* Si dangling bond (backed by two Si and one O) with added Cl near the interface of SiO2 on Si0.75Ge0.25(001) strained to Si, 0.8 Å into the Si0.75Ge0.25 from interface 2: HISS (remark: one site in one model; shallow levels aren't counted; a lower structure may be missing) stable charge across the gap of Si0.75Ge0.25 0.00 e